Q: What does r2SCAN give for the (110) surface plane of Ra2SrPtO6 (radium strontium platinum oxide) (space group Fm-3m) (thickness t = 6.1 Å)?
A: The density of states within about 0.2 eV of the Fermi energy is 1.050 states/eV per atom.

Task: estimate the r2SCAN result for Ca-site vanadium in Ca2SnO4 (calcium tin oxide) (space group Pbam) (sublattice concentration 1/8).
Answer: calculated largest gap near EF 2.854 eV and calculated energy gap between occupied and unoccupied states 0.305 eV
When undoped Ca2SnO4 (Pbam) is measured, the band gap is 5.05 eV.

Task: estimate the r²SCAN+rVV10 result for a neutral Al vacancy in MnAu2Al intermetallic (space group P6_3/mmc) (32-atom supercell).
Answer: density of states within about 0.4 eV of the Fermi energy 0.300 states/eV per atom, degree of spin polarisation around EF -1.02 %, net magnetic moment of the simulation cell (spin only) 34.95 Bohr magnetons and largest atomic spin magnetic moment 4.408 Bohr magnetons

Q: What does r2SCAN give for a neutral Rh-on-Ir antisite (site 1 of 2) in Y2Ir4RhB4 (yttrium iridium rhodium boride) (space group Fmmm) (33-atom supercell, referenced to the pure elements)?
A: The E_f is -0.1 eV.

Task: estimate the HISS result for the (10-10) surface plane of FeCoNi2 intermetallic (space group P-3m1) (thickness t = 8.5 Å).
Answer: density of states within about 0.2 eV of the Fermi energy 0.267 states/eV per atom, degree of spin polarisation around EF -6.42 % and largest atomic spin magnetic moment 3.291 Bohr magnetons

Q: What does BEEF-vdW give for Bi6O3GeS5 (space group Cmme) (middle pair) (remark: doubtful: it includes the strain energy of another functional's geometry)?
A: The E(pair) − E(isolated defects) is 0.028 eV.

Q: What does r²SCAN+rVV10 give for a sheet of YSiTe3 (space group P-31m) (2 layers)?
A: The orientationally averaged effective hole mass (harmonic average) is 0.261 m₀.

Q: What does HSE06 give for the (110) surface plane of MgZrPdZn intermetallic (space group F-43m) (thickness t = 18.3 Å)?
A: The work function is 3.9 eV.

Task: estimate the HISS result for the (110) surface plane of MoCoGa intermetallic (space group F-43m) (thickness t = 5.9 Å) (remark: doubtful: it includes the strain energy of another functional's geometry).
Answer: γ_surf 2.9 J m-2

Task: estimate the HSE06 result for a (11-20)-oriented film of LaFe2Si (lanthanum iron silicide) (ca. 8 Å thick, in the ordered crystal's own setting, outermost Fe sites occupied by Mn).
Answer: total magnetic moment per atom 1.5 μB/atom

Task: estimate the r²SCAN+rVV10 result for Ni-site Co (site 1 of 2) in PtNi2Cu3Al6 intermetallic (space group P4mm) (sublattice concentration 1/8).
Answer: density of states within about 0.4 eV of the Fermi energy 0.264 states/eV per atom

Q: What does PBEsol give for Fr3Cu3Sb2 (space group R-3m)?
A: The orientationally averaged effective hole mass (harmonic average) is 0.667 m₀, the shear modulus (VRH average) is 5.67 GPa, the VRH-averaged elastic modulus E is 15.44 GPa, the elastic constant C11 is 27.45 GPa, the elastic constant C12 is 11.94 GPa and the elastic constant C13 is 13.39 GPa.

Task: estimate the PBEsol result for Sc3Pd12In (space group P4/mmm).
Answer: bulk elastic modulus 169 GPa

Q: What does mBEEF give for a neutral N vacancy (site 4 of 7) in HfZr4Nb2N7 (hafnium zirconium niobium nitride) (space group Cm) (42-atom supercell)?
A: The density of states within about 0.4 eV of the Fermi energy is 0.329 states/eV per atom.

Q: What does optB88-vdW give for the (010) surface of KHO (space group P21/c) (7.9 Å film)?
A: The calculated VBM–CBM gap is 3.2 eV.

Task: estimate the HSE06 result for O-site N (next to 2 Ta) in Ba2TaRuO6 (barium tantalum ruthenium oxide) (space group P4/mmm) (sublattice concentration 1/24).
Answer: density of states within about 0.4 eV of the Fermi energy 0.068 states/eV per atom, degree of spin polarisation around EF -99.93 %, net magnetic moment of the simulation cell (spin only) 5 Bohr magnetons and largest atomic spin magnetic moment 0.825 Bohr magnetons

Task: estimate the TM result for Sr2UNiO6 (strontium uranium nickel oxide) (space group Fm-3m).
Answer: largest atomic spin magnetic moment 1.538 Bohr magnetons

Q: What does PBEsol give for F-site S in Rb2ZrF6 (rubidium zirconium fluoride) (space group P-3m1) (sublattice concentration 1/18)?
A: The net magnetic moment of the simulation cell (spin only) is 1 Bohr magnetons and the largest atomic spin magnetic moment is 0.677 Bohr magnetons.

Task: estimate the PBEsol result for Pd4PtTe (palladium platinum telluride) (space group C2/m).
Answer: ρ_calc 13.24 g cm⁻³, nearest-neighbor distance averaged over all atoms 2.735 Å, lattice parameter a 8.737 Å, unit-cell parameter b 4.050 Å, unit cell dimension c 5.624 Å and β (conventional cell) 109.4 deg

Task: estimate the LDA result for the (001) surface plane of RuAsSe (space group P2_1/c) (thickness t = 11.3 Å) (remark: doubtful).
Answer: work function 5.1 eV

Q: What does HISS give for ZrTiCu intermetallic (space group P4/nmm)?
A: The density of states within about 0.2 eV of the Fermi energy is 0.384 states/eV per atom.

Q: What does AM05 give for Sr-site Sc in cubic perovskite SrSiO3 (sublattice concentration 1/8) (remark: doubtful)?
A: The net magnetic moment of the simulation cell (spin only) is 0.480 Bohr magnetons and the largest atomic spin magnetic moment is 0.396 Bohr magnetons.

Q: What does r2SCAN give for Ba2AlGa3Se8 (barium aluminum gallium selenide) (space group Pm)?
A: The E_f is -1.3 eV atom⁻¹.

Task: estimate the HSE12+SOC result for Ti-site Rh in gamma TiAl (dopant: Rh, 25%).
Answer: density of states within about 0.4 eV of the Fermi energy 0.437 states/eV per atom